Relaxed structures from a DFT study of the aqueous cleavage of the Si-Si bond of SiH3-SiH3 (a cluster model of silicon) by F⁻; 4 further explicit waters

They can include metastable forms and fragments. Learned potentials proposed many of the starting structures.

The reactants' complex (1 F, 14 H, 4 O and 2 Si atoms, charge -1, singlet), relaxed in B3LYP-D4 in a continuum of water:
21
pbc="F F F"
Si -0.571 -0.324 1.868
Si -2.487 0.675 0.952
F 0.885 0.88 -1.378
O 2.826 -0.427 -0.295
O -0.446 -1.13 -2.283
O 0.182 3.046 -0.146
O 1.577 -2.784 -1.227
H 0.583 0.612 1.865
H -0.848 -0.711 3.279
H -0.202 -1.548 1.114
H -3.666 -0.198 1.2
H -2.745 1.993 1.589
H -2.353 0.868 -0.514
H 2.082 0.124 -0.68
H 2.748 -0.317 0.664
H 0.012 -0.314 -1.925
H -1.295 -1.169 -1.819
H 0.446 2.199 -0.603
H 0.376 2.891 0.79
H 0.8 -2.321 -1.614
H 2.095 -2.044 -0.838

The products' complex (1 F, 14 H, 4 O and 2 Si atoms, charge -1, singlet), relaxed in B3LYP-D4 in a continuum of water:
21
pbc="F F F"
Si -1.024 0.155 1.955
Si -1.998 -0.579 -2.016
F -2.781 0.457 1.99
O 1.622 -1.436 -0.328
O 2.072 0.797 -1.846
O 0.796 -0.102 1.83
O 2.126 2.032 0.738
H -0.867 0.995 3.18
H -0.962 0.751 0.592
H -1.277 -1.306 2.13
H -2.461 -1.168 -3.299
H -1.005 0.484 -2.302
H -3.16 -0.003 -1.298
H 0.88 -1.982 -0.631
H 1.29 -0.986 0.503
H 1.878 -0.055 -1.376
H -1.374 -1.641 -1.191
H 2.152 1.73 -0.194
H 1.195 -0.469 2.634
H 1.661 1.291 1.201
H 1.235 1.035 -2.272

An intermediate (1 F, 14 H, 4 O and 2 Si atoms, charge -1, singlet), relaxed in B3LYP-D4 in a continuum of water:
21
pbc="F F F"
Si -1.257 -0.235 -2.127
Si 0.093 -1.834 -1.06
F 0.209 0.983 -2.215
O -1.256 1.636 1.484
O 0.994 2.15 0.03
O 2.406 0.261 1.547
O 0.014 -0.457 2.731
H -1.282 -0.153 -3.618
H -1.961 0.813 -1.326
H -2.461 -1.232 -2.06
H -0.507 -2.214 0.255
H 1.52 -1.492 -0.79
H 0.109 -3.091 -1.869
H -0.466 1.891 0.936
H -1.904 1.322 0.833
H 1.568 1.503 0.499
H 0.747 1.711 -0.822
H 2.667 -0.455 0.947
H 1.591 -0.075 1.996
H -0.528 0.252 2.3
H -0.298 -1.283 2.33

An intermediate (1 F, 14 H, 4 O and 2 Si atoms, charge -1, singlet), relaxed in B3LYP-D4 in a continuum of water:
21
pbc="F F F"
Si -1.375 0.441 1.857
Si -1.617 -0.532 -2.108
F -2.905 1.083 2
O 0.916 -2.055 -0.501
O 1.553 0.965 -2.098
O 0.893 -0.47 1.665
O 2.368 1.565 0.539
H -0.908 0.48 3.256
H -0.731 1.397 0.942
H -1.664 -0.897 1.314
H -2.649 -1.609 -1.786
H -2.023 -0.313 -3.564
H -2.382 0.645 -1.511
H 1.758 -1.947 -0.972
H 0.94 -1.114 0.903
H 1.808 1.178 -1.172
H 0.25 -1.565 -1.068
H 1.984 2.407 0.825
H 1.178 -0.963 2.45
H 1.872 0.877 1.043
H 0.733 0.427 -2.015

An intermediate (1 F, 14 H, 4 O and 2 Si atoms, charge -1, singlet), relaxed in B3LYP-D4 in a continuum of water:
21
pbc="F F F"
Si -0.618 -1.122 2.255
Si -1.671 1.641 -1.27
F -2.11 -1.49 3
O 1.694 -2.034 -0.861
O 1.122 0.097 -2.46
O 1.249 -0.673 1.42
O 1.239 1.84 0.446
H -0.304 0.042 3.111
H -1.167 -0.881 0.904
H 0.019 -2.428 2.528
H -2.581 0.497 -1.703
H -2.272 2.724 -2.16
H -2.41 2.001 0.014
H 1.017 -2.717 -0.987
H 1.44 -1.225 0.611
H 0.373 0.617 -2.055
H 1.454 -1.311 -1.496
H 0.453 1.793 -0.168
H 1.283 0.27 1.098
H 0.981 2.486 1.122
H 0.81 -0.127 -3.351
